{"compound": "the second transition state in the aqueous cleavage of the Si-N bond of Si(NH2)2(OH)-NHSiH3 (a cluster model of silicon nitride) by HF", "system": "1 further explicit water, etchant at 1 mol/L, associative path; at this point: 2 H transfers", "method": "ωB97M-V/SMD//B3LYP-D4", "Si(central)–N(leaving) Wiberg index": 0.50, "q_IAO(central Si) [e]": 1.82, "intrinsic atomic orbital (IAO) charge of the departing nitrogen [e]": -1.01}
{"compound": "third transition state in the aqueous cleavage of the Si-N bond of SiF3-NHSi(NH2)3 (a cluster model of silicon nitride) by HF with H3O⁺", "system": "3 further explicit waters, etchant at 1 mol/L, its parts already together, associative path; at this point: Si-O forms", "method": "ωB97M-V/SMD//B3LYP-D4", "Si(central)–N(leaving) Wiberg index": 0.46, "q_IAO(central Si) [e]": 2.05, "intrinsic atomic orbital (IAO) charge of the departing nitrogen [e]": -0.97, "Si-O WBO (bond being formed)": 0.05}
{"compound": "second reaction intermediate for cleavage of the Si–N bond in SiF3-N(SiH3)2 (silicon nitride cluster model) by HF2⁻ in aqueous solution", "system": "1 further explicit water, etchant at 1 mol/L, associative path; at this point: adduct", "method": "ωB97M-V/SMD//B3LYP-D4", "Si(central)–N(leaving) Wiberg index": 0.36, "q_IAO(central Si) [e]": 1.97, "intrinsic atomic orbital (IAO) charge of the departing nitrogen [e]": -1.09, "new-bond Si–O Wiberg index": 0.54}
{"compound": "first TS in the Si-N bond-breaking reaction of H2F3⁻(aq) with the SiCN model cluster Si(CH3)(OH)2-NHSiH3", "system": "3 further explicit waters, etchant at 1 mol/L, associative path; at this point: Si-F forms", "method": "ωB97M-V/SMD//B3LYP-D4", "Si(central)–N(leaving) Wiberg index": 0.55, "q_IAO(central Si) [e]": 1.78, "intrinsic atomic orbital (IAO) charge of the departing nitrogen [e]": -0.96, "Si-F WBO (bond being formed)": 0.20}
{"compound": "second intermediate in the aqueous cleavage of the Si-N bond of Si(OH)3-NHSi(CH3)3 (a cluster model of SiCN) by water (helped by H3PO4)", "system": "3 further explicit waters, etchant at 1 mol/L, associative path; at this point: adduct", "method": "ωB97M-V/SMD//B3LYP-D4", "Si(central)–N(leaving) Wiberg index": 0.44, "q_IAO(central Si) [e]": 1.84, "intrinsic atomic orbital (IAO) charge of the departing nitrogen [e]": -0.91}
{"compound": "intermediate in the aqueous cleavage of the Si-N bond of Si(OH)F2-NHSiH3 (a cluster model of silicon nitride) by HF with HCl", "system": "3 further explicit waters, etchant at 1 mol/L, its parts already together, associative path; at this point: adduct", "method": "ωB97M-V/SMD//B3LYP-D4", "Si(central)–N(leaving) Wiberg index": 0.46, "q_IAO(central Si) [e]": 2.02, "intrinsic atomic orbital (IAO) charge of the departing nitrogen [e]": -0.94}
{"compound": "silicon nitride cluster model Si(NH2)F2-N(SiH3)2 in the second intermediate state of its NH3-facilitated Si–N hydrolysis in water", "system": "3 further explicit waters, etchant at 1 mol/L, associative path; at this point: adduct", "method": "ωB97M-V/SMD//B3LYP-D4", "Si(central)–N(leaving) Wiberg index": 0.70, "q_IAO(central Si) [e]": 1.86, "intrinsic atomic orbital (IAO) charge of the departing nitrogen [e]": -1.33, "new-bond Si–O Wiberg index": 0.67}
{"compound": "earliest transition state on the aqueous acid-hydrolysis path with H3O⁺ for the Si-N bond of the silicon nitride cluster Si(OH)3-NHSiH3", "system": "1 further explicit water, etchant at 1 mol/L, associative path; at this point: Si-O forms", "method": "ωB97M-V/SMD//B3LYP-D4", "Si(central)–N(leaving) Wiberg index": 0.52, "q_IAO(central Si) [e]": 1.89, "intrinsic atomic orbital (IAO) charge of the departing nitrogen [e]": -0.94, "Si-O WBO (bond being formed)": 0.19}
{"compound": "fifth transition state in the aqueous cleavage of the Si-N bond of Si(NH2)F2-NHSiH3 (a cluster model of silicon nitride) by HO2⁻ (keeping its O-O bond)", "system": "3 further explicit waters, etchant at 1 mol/L, associative path; at this point: Si-N breaks", "method": "ωB97M-V/SMD//B3LYP-D4", "Si(central)–N(leaving) Wiberg index": 0.06, "q_IAO(central Si) [e]": 1.92, "intrinsic atomic orbital (IAO) charge of the departing nitrogen [e]": -1.02}
{"compound": "second saddle point along the path for aqueous-phase Si–N cleavage by OH⁻ in a Si(NH2)3–NH2 cluster representing silicon nitride", "system": "4 further explicit waters, etchant at 1 mol/L, associative path; at this point: H transfer", "method": "ωB97M-V/SMD//B3LYP-D4", "Si(central)–N(leaving) Wiberg index": 0.52, "q_IAO(central Si) [e]": 1.70, "intrinsic atomic orbital (IAO) charge of the departing nitrogen [e]": -0.90}
{"compound": "second intermediate in the aqueous cleavage of the Si-N bond of SiF3-NHCH3 (a cluster model of SiCN) by water", "system": "3 further explicit waters, in pure water, associative path; at this point: adduct", "method": "ωB97M-V/SMD//B3LYP-D4", "Si(central)–N(leaving) Wiberg index": 0.74, "q_IAO(central Si) [e]": 1.96, "intrinsic atomic orbital (IAO) charge of the departing nitrogen [e]": -0.86, "new-bond Si–O Wiberg index": 0.65}